Within RPBE//rev-vdW-DF2, the reaction Sc(MeCp)3(g) + 1/2 Si2H6(g) → ScSi(s) + 3 cyclo[C(CH2)CHCHCHCH](g) + 3 H2(g) (remark: this method missed its lab check, putting depositions too far uphill) is found to have an electronic reaction energy ΔE_r of 4.40 eV, a free energy of reaction, ΔG_r, at 200 °C and a partial pressure of 1 bar for each gas of 0.97 eV, a free energy of reaction, ΔG_r, at 300 °C and a partial pressure of 1 bar for each gas of 0.37 eV and a free energy of reaction, ΔG_r, at 400 °C and a partial pressure of 1 bar for each gas of -0.24 eV.